DFT results

amorphous SiO2 with 4.1 OH/nm², loss peak (mostly the O-H stretch of weakly hydrogen-bonded OH bonded to Si) in the infrared difference spectrum (after less before, reacting groups only, field normal to the surface, 20 cm-1 line width) of the step O-H* + O-MoOCl3* → (O)2MoOCl2* + HCl (earlier: MoOCl4 binds at O-H and loses Cl as HCl), 1.5 nm² cell
functional: r2SCAN+rVV10
remark: such values missed their lab check in r2SCAN+rVV10; one small patch, and a learned potential made the glass; the product may have lower forms
vibrational frequency in the harmonic approximation: 3737 cm^-1